Simulation summary

tetragonal LaAgAl<sub>3</sub> [I4mm, tetragonal], (100) facet, thickness t = 6.6 Å by GGA-PBE => specific surface energy 1.13 J/m^2
CsBaI3 [Pnma], (100) surface, 9.1 Å film by WC => specific surface energy 0.16 J/m^2
AuAlSn2 [P-3m1], (11-20) surface, 6.8 Å film by GGA-PBEsol => specific surface energy 0.70 J/m^2
monoclinic NiTi [P2<sub>1</sub>/m, monoclinic], (010) facet, thickness t = 7.9 Å by CHGNet 0.3.0 (machine-learned potential) => specific surface energy 1.28 J/m^2
monoclinic HfVO<sub>4</sub> [P2<sub>1</sub>, monoclinic], (001) facet, thickness t = 9.9 Å by r²SCAN (remark: doubtful: it includes the strain energy of another functional's geometry) => specific surface energy 2.66 J/m^2
scheelite-type barium tungstate [I4<sub>1</sub>/a, tetragonal], (001) facet, thickness t = 6.5 Å by rSCAN (remark: doubtful: it includes the strain energy of another functional's geometry) => specific surface energy 0.43 J/m^2
trigonal In<sub>2</sub>GaSbAs<sub>2</sub> [P3m1, trigonal], (11-20) facet, thickness t = 6.6 Å by GGA-PBE => specific surface energy 0.47 J/m^2
cubic Mg<sub>3</sub>Sc [Pm-3m, cubic], (111) facet, thickness t = 7.8 Å by WC (remark: doubtful: it includes the strain energy of another functional's geometry) => specific surface energy 0.95 J/m^2
orthorhombic Si<sub>3</sub>CGe<sub>2</sub> [Imm2, orthorhombic], (100) facet, thickness t = 7.3 Å by GGA-PBE => specific surface energy 0.98 J/m^2
cubic CrAu<sub>3</sub> [Pm-3m, cubic], (111) facet, thickness t = 9.3 Å by DFT-LDA (remark: doubtful: it includes the strain energy of another functional's geometry) => specific surface energy 1.29 J/m^2
orthorhombic Pt<sub>3</sub>NiS<sub>4</sub> [Pmmm, orthorhombic], (110) facet, thickness t = 14.9 Å by GGA-PBE => specific surface energy 0.61 J/m^2
orthorhombic Ru<sub>2</sub>Si [Pnma, orthorhombic], (100) facet, thickness t = 7.9 Å by MACE-MPA-0 (machine-learned potential) => specific surface energy 2.41 J/m^2
tetragonal TaMo<sub>4</sub> [I4/m, tetragonal], (110) facet, thickness t = 5.0 Å by EAM (force field) => specific surface energy 2.45 J/m^2
rock-salt cesium fluoride, (110) facet, thickness t = 12.6 Å by GGA-PBEsol => specific surface energy 0.26 J/m^2
tetragonal ScAlN<sub>2</sub> [I4<sub>1</sub>/amd, tetragonal], (001) facet, thickness t = 4.2 Å by GGA-PBE (remark: doubtful: it includes the strain energy of another functional's geometry) => specific surface energy 1.35 J/m^2
hexagonal tantalum mononitride (TaN) [P6<sub>3</sub>/mmc, hexagonal], (10-10) facet, thickness t = 10.1 Å by DFT-LDA (remark: doubtful: it includes the strain energy of another functional's geometry) => specific surface energy 2.48 J/m^2
trigonal Fe<sub>2</sub>Ni [P-3m1, trigonal], (0001) facet, thickness t = 7.4 Å by MACE-MPA-0 (machine-learned potential) => specific surface energy 2.54 J/m^2
MnP-type nickel monosilicide, (001) facet, thickness t = 8.4 Å by GGA-PBE => specific surface energy 1.83 J/m^2
monoclinic rubidium germanium chloride (RbGeCl<sub>3</sub>) [P2<sub>1</sub>/m, monoclinic], (100) facet, thickness t = 21.9 Å by PET-OMAD-S (machine-learned potential) => specific surface energy 0.11 J/m^2
orthorhombic lanthanum orthoantimonate (LaSbO<sub>4</sub>) [Pbcn, orthorhombic], (100) facet, thickness t = 8.1 Å by PBE+D3 => specific surface energy 1.35 J/m^2
orthorhombic MoWSi<sub>4</sub> [Cmmm, orthorhombic], (100) facet, thickness t = 6.8 Å by PET-OMat-S (machine-learned potential) => specific surface energy 2.06 J/m^2
hexagonal KCaCO<sub>3</sub>F [P-6m2, hexagonal], (11-20) facet, thickness t = 7.7 Å by DFT-LDA (remark: doubtful: it includes the strain energy of another functional's geometry) => specific surface energy 0.65 J/m^2
orthorhombic Ta<sub>3</sub>Nb [Cmmm, orthorhombic], (010) facet, thickness t = 4.7 Å by GGA-PBE => specific surface energy 2.30 J/m^2
SiO2 [Pna21], (100) surface, 10.2 Å film by MACE-MPA-0 (machine-learned potential) => specific surface energy 1.81 J/m^2 [experimental value: SiO2 (phase not stated): mean surface energy 0.287 J/m²]